Simulation summary

Calculations on tetradymite-type Sb₂SeTe₂ with rev-vdW-DF2 yield a computed E_gap (HOMO-LUMO) of 0.025 eV. With DFT (PBEsol), we obtain for the (110) Pt₃Ni₂Au surface (space group P4/mmm) (5.8-Å-thick slab) a net magnetization of 0.4 μ_B/atom. With PET-OMAD-S (machine-learned potential), we obtain for Cd₂Hg₂MgZn₅Se₁₀ (space group Pm) a Hill-averaged shear modulus G_H of 19.41 GPa, a polycrystalline Young's modulus (Hill) of 52.06 GPa, a highest zone-center phonon frequency of the computed cell of 297.7 cm-1, an energy relative to the composition-weighted average of CdHgZn₃Se₅ and CdHgMg₃Se₅ in their R3m forms of 3.241 meV/atom, a VRH Poisson's ratio of 0.341 and a polycrystalline longitudinal sound velocity of 3.713 km s⁻¹. Calculations on stannite copper zinc germanium sulfide (space group I4̄2m) with hybrid DFT (HSE06) yield a computed largest energy gap near the Fermi level of 1.658 eV and a computed E_gap (HOMO-LUMO) of 1.658 eV. Experiment gives it a band gap of 2.25 eV (stannite, 300 K, direct). With DFT (r2SCAN), we obtain for the (10-10) surface of La3In2Ge (space group P-3m1) (4.7 Å film) a mean NN distance of 3.183 Å, a vertical distance between the film's topmost and bottommost nuclei of 2.967 Å and a shortest interatomic contact of 3.170 Å. Calculations on the point defect F_O (4-fold site) in Ti₃O₄ (space group I4/mmm) (1 out of 20) with DFT (PBEsol) yield a substitutional energy of 1.0 eV. With DFT (r2SCAN), we obtain for the (010) WIrRh surface (space group P2₁/m) (6.5-Å-thick slab) an E_vac − E_F of 5.0 eV. Calculations on InAl₃P₃Sb (space group Pm) with DFT (r2SCAN) yield a crystallographic density D_x of 3.582 g/cm3, a mean NN distance of 2.427 Å, a length of lattice vector a of 7.026 Å, a lattice parameter b of 4.068 Å, a lattice parameter c of 7.066 Å and a conventional unit cell angle β of 109.6 degrees.